Computed values

Formula  Symmetry  Case  Functional  Remark  Isotropic ¹¹⁹Sn hyperfine coupling a [MHz]  Axial ¹¹⁹Sn hyperfine coupling b (A∥ = a + 2b) [MHz]
rutile SnO2  P42/mnm  Zn on Sn's site next to a vacancy of O, charge +1, spin 1/2, about Cs symmetry, nucleus: Sn with 6 O at 2.02 to 2.15 Å, 2.15 Å from the atom with the most spin  DD-PBE0 on HSE06 geometries  the isotropic part lacks core polarization  144  5.56